Fe₃Mo [#223], on the lattice of CrFe3 / PET-OMat-S (machine-learned potential) / bulk modulus K 235 GPa
Cs2AgCuBr6 [I4/mmm] / PET-MAD-S 1.6+D3(BJ) (machine-learned potential) / bulk modulus K 21 GPa